Computed values

r2SCAN predicts that a neutral missing S atom (V_S) (site 1 of 3) in Pb4CaS5 (space group Immm, no. 71) (pure-element reservoirs, 30-atom supercell) has a formation energy of 3.11 eV.

PBEsol predicts that a neutral In vacancy in Mg7In (space group C2/m) (32-atom cell, In-rich) has a formation energy of 1.39 eV.